Q: What does PBEsol ΔSCF on r2SCAN+rVV10 geometries give for an F atom (bonded to W; accepting an H bond from O; one of 4 alike) of intact adsorbed WF6 on a-HfO₂ functionalized with OH at 6.7 groups/nm² (adsorption density 0.84 nm⁻²) (remark: not checked against measurements; one small patch, and a learned potential made the glass; partly dissociated, with a bond stretched by over 18%; a bond of the surface opens)?
A: The F 1s binding energy shift relative to F bonded to W in gas-phase WF₆ is -3.72 eV.

Q: What does PBEsol ΔSCF on r2SCAN+rVV10 geometries give for an F atom (bonded to P; accepting 2 H bonds from O; one of 4 alike) of intact adsorbed PF5 on hydroxylated α-Al2O3(0001), with 15.3 bridging OH per nm² (coverage 0.73 per nm²) (remark: not checked against measurements; at best metastable, as a reacted form is lower; a bond of the surface opens)?
A: The F 1s XPS chemical shift with respect to the F atom of gas-phase PF₅ that is bound to P and lies 1.54 Å from its non-hydrogen neighbour is -4.34 eV.

Task: estimate the r2SCAN ΔSCF on r2SCAN+rVV10 geometries result for an F atom (in a molecule with no bond to the surface; bonded to C; one of 6 alike) of intact adsorbed hexafluoroacetylacetone (enol) on α-cristobalite SiO₂(101) surface with 4.9 single silanol groups per nm² (adsorption density 0.61 nm⁻²) (remark: not checked against measurements).
Answer: F 1s XPS chemical shift from F in the 1.35 Å F–C bond of gas-phase hexafluoroacetylacetone (Hhfac) 0.08 eV, initial-state part of the F 1s shift (relative to F bonded to C in gaseous Hhfac, 1.35 Å from its heavy neighbour) 0.59 eV and final-state (screening) part of the F 1s shift (relative to F bonded to C in gaseous Hhfac, 1.35 Å from its heavy neighbour) -0.51 eV